First-principles data

| Crystal | Symmetry | Functional | Remark | Energy of mixing from PtI3 and NiI3 in the P321 structure [meV/atom] |
|---|---|---|---|---|
| NiPt2I9 | P321 | GGA-PBEsol | doubtful: the cell and its end members may not have kept one structure | -16.70 |